Simulation summary

SevenNet-l3i5 (machine-learned potential) gives Al₂Ni₂CoMo [I4/mmm, no. 139] a formation energy of -0.38 eV atom⁻¹.
PET-OMat-S (machine-learned potential) gives MgSbSe₂I [C2/m, no. 12] a formation energy of -0.73 eV atom⁻¹.
SG4 gives Zn₄Mg₂S₃Te₃ [P3m1, no. 156] a formation energy of -0.63 eV atom⁻¹.
HSE06 predicts that KIF₂ [P6₃/mmc, no. 194] has a formation energy of -1.94 eV atom⁻¹.
MS2 gives SrAg2Te2 [P-3m1] a formation energy of -0.74 eV atom⁻¹.
HSE06 predicts that Ag2ZnSiSe2S2 [C2] has a formation energy of -0.56 eV atom⁻¹.
OFR2 predicts that SnInAgZr [Pmmm, no. 47] has a formation energy of -0.29 eV atom⁻¹.
HSE06+D3(BJ) gives C2CdN2S2 [P21/c] a formation energy of 0.13 eV atom⁻¹. Experimentally, C2CdN2S2 (phase not stated) has a formation enthalpy of 12.43 kcal/mol (298 K).
r2SCAN gives Mn4Ru2Al3Ga3 [I4/mmm] a formation energy of -0.34 eV atom⁻¹.
r2SCAN gives Ca3MgCu2 [P4/mmm] a formation energy of -0.01 eV atom⁻¹.
MS2 gives Li₄Se₃S [P3m1, no. 156] a formation energy of -0.98 eV atom⁻¹.
r2SCAN predicts that MoGeSi [C2/c, no. 15] has a formation energy of -0.16 eV atom⁻¹.